Computed values

[r2SCAN+rVV10//rev-vdW-DF2] Ru(cyclo[CH2CHCHCHCHCH])(CO)3 adsorbed on Ru(10-15) precovered with 5.9 CO per nm², cell cross-section 1.69 nm^2 (remark: the same calculation in rev-vdW-DF2 missed its lab check on clean surfaces; an adsorbate's ring lies on the surface, and has nearly left its metal; an adsorbed state may be short-lived): E_form using solid Ru and CH4, H2O and H2 gases as references = 8.75 eV, adsorption energy penalty vs. the clean surface (positive = weaker binding) = 0.42 eV